First-principles data

Mg6TiO8 [Fm-3m], (211) surface
functional: r2SCAN
surface energy γ: 2.05 J m-2

ThAuAl<sub>2</sub> [Cmcm]
functional: r2SCAN
E<sub>f</sub>: -0.70 eV/atom

CuGe<sub>12</sub>Si<sub>16</sub>P<sub>3</sub> [P1], interstitial oxygen
functional: r2SCAN
remark: with the framework broken
interstitial oxygen binding energy: 3.39 eV

Ba<sub>3</sub>PbBr<sub>4</sub>F<sub>4</sub> [P4mm]
functional: HSE06+D3
theoretical minimum direct energy gap: 5.03 eV
theoretical band gap with SOC: 4.26 eV
theoretical density: 5.92 g/cm³
decomposition energy ΔE<sub>d</sub> (compound minus competing phases): 9 meV/atom